Simulation summary

With LDA on r²SCAN+rVV10 geometries, we obtain for a free-standing (101) film of 6 cation layers cut from rutile (P42/mnm) TiO2 (2×1 cell, with 2 NH3 taken up on each face per 50 Å² cell) (remark: not checked against measurements; these methods wrongly put other TiO2 phases below rutile) an energy relative to the bulk rutile (P42/mnm) phase and free NH3 at 0 K of 78.5 meV per cation.